Computed values

[DFT-PBEsol] orthorhombic TiNi2Cu (100) surface [Pmmn, #59], 6.3 Å film: electron work function = 4.7 eV
[DFT-PBEsol] monoclinic LaMoO4 (010) surface [C2/c, #15], 11.4 Å film: electron work function = 3.4 eV
[DFT-r2SCAN] Ta2WCu, thin (110)-oriented layer, about 9 Å thick, with Pt for the outermost Cu: electron work function = 4.9 eV
[PBEsol+U] VNICl3, S at the Cl position (S_{Cl}) (site 3 of 3) in a sheet, 16.7% S (remark: doubtful): electron work function = 6.5 eV
[r2SCAN+rVV10] monoclinic Y2IrNi (010) surface [P2_1/m, #11], 8.1 Å film: electron work function = 3.4 eV
[DFT-PBEsol] monoclinic Sc5SiS5 (100) surface [C2/m, #12], 5.5 Å film: electron work function = 3.9 eV
[DFT-HSE06] Zr5Ni2 [C2/c], (100) surface, 7.6 Å film: electron work function = 2.8 eV
[DFT-r2SCAN] monoclinic Ti5V3C2N2 (010) surface [Cm, #8], 3.4 Å film (remark: doubtful: the cells may be in different spin or electronic states, so their differences needn't come from the stated change): electron work function = 3.6 eV
[BLYP] cubic TaRuCoZn (110) surface [F-43m, #216], 4.2 Å film: electron work function = 4.1 eV
[DFT-PBEsol] GeTe, neutral Ge-on-Te antisite defect (GeTe) in a sheet, 36-atom cell: electron work function = 4.5 eV
[DFT-PBEsol] tetragonal LaRhGeO (100) surface [P4/nmm, #129], 6.2 Å film: electron work function = 3.6 eV
[DFT-HSE06] trigonal YScAu2Ga2 (11-20) surface [P-3m1, #164], 6.6 Å film: electron work function = 4.4 eV
[SCAN+rVV10] hexagonal CaC12 [P6/mmm, #191], isolated sheet, 1 layer: electron work function = 3.5 eV
[DFT-r2SCAN] tetragonal CaScAu4 (101) surface [P4/mmm, #123], 13.3 Å film: electron work function = 4.2 eV
[vdW-DF2] monoclinic Ca2Cu2Ga (100) surface [C2/c, #15], 13.7 Å film: electron work function = 2.9 eV
[DFT-HSE06] tetragonal Y3Fe2B2N3 (100) surface [I4/mmm, #139], 3.4 Å film (remark: doubtful): electron work function = 2.8 eV
[DFT-PBEsol] CoPt2Cu, thin (110)-oriented layer, about 8 Å thick, with Ir for the outermost Co: electron work function = 5.5 eV
[DFT-HSE06] Y6SiTe3S2 [C2/m], (010) surface, 12.2 Å film: electron work function = 2.6 eV
[DFT-HSE06] tetragonal W2CoPt (100) surface [I4/mmm, #139], 9.4 Å film: electron work function = 4.5 eV
[DFT-HSE06] monoclinic Fe4ZnGa (100) surface [C2/m, #12], 7.0 Å film (remark: doubtful: the cells may differ in a second way, such as a distortion that only some of them made, so their differences needn't come from the stated change): electron work function = 4.6 eV
[DFT-r2SCAN] SrMgAu [Pnma], (001) surface, 13.4 Å film: electron work function = 2.5 eV
[MGGAC] AgAuCuSn, thin (010)-oriented layer, about 9 Å thick (on the ordered crystal's own axes): electron work function = 4.6 eV
[DFT-r2SCAN] hexagonal NbPtGe (11-20) surface [P-6m2, #187], 12.9 Å film: electron work function = 4.7 eV
[r2SCAN+rVV10] tetragonal BaMnFeP2 (100) surface [I-4m2, #119], 3.8 Å film: electron work function = 3.8 eV